First-principles data

Formula & Symmetry & System & Method & Remark & Result \\
\hline
Fe7Ni3 & C2/m & (100) surface, 6.3 Å film & r²SCAN & doubtful: it includes the strain energy of another functional's geometry & surface energy σ 2.39 J/m^2 \\
HgCd$_5$SSe$_5$ & R3, rhombohedral & neutral Se vacancy (site 3 of 3), 24-atom supercell, elemental reference states & PBEsol & - & defect formation enthalpy ΔH$_f$ 2.28 eV \\